Calculated properties

Formula  Space group  Case  Method  Remark  Relative energy per 58-atom cell (above its spin state with moments of up to 0.57 μB that sum to 2.09 μB) [eV]
TaP  I41md  free-standing 1.57 nm diameter [110] nanowire, 58 atoms per repeat, as Ta29P29, in a competing spin state with moments of up to 0.56 μB that sum to 2.38 μB  r2SCAN meta-GGA  partly reconstructed from the ideal cut; magnetic here, unlike the bulk, perhaps spuriously  0.018